{"formula": "rutile SnO2", "sg": "P42/mnm, #136", "case": "complex of H at an interstitial site and a vacant Sn site, charge -3", "xc": "DFT (r2SCAN)", "remark": "such values missed their lab check, which had only other elements", "initial-state Sn 3d core-level shift ΔEB with respect to the perfect crystal for the atom at 2.8 Å from the defect centre [eV]": -1.15, "initial-state Sn 3d core-level shift ΔEB with respect to the perfect crystal for the atom at 3.2 Å from the defect centre [eV]": -0.73, "initial-state Sn 3d core-level binding-energy shift relative to the perfect crystal (single atom 3.5 Å from the defect center, lower value of the 2 inequivalent sites at that distance) [eV]": -1.63, "initial-state Sn 3d core-level shift (CLS, binding-energy scale) from pristine bulk for one atom in the shell 3.5 Å from the defect center, higher in value of the shell's 2 site classes [eV]": -1.15, "initial-state Sn 3d core-level shift ΔEB with respect to the perfect crystal for the atom at 3.6 Å from the defect centre [eV]": -1.14, "initial-state Sn 3d core-level shift ΔEB with respect to the perfect crystal for the atom at 3.9 Å from the defect centre [eV]": -1.15}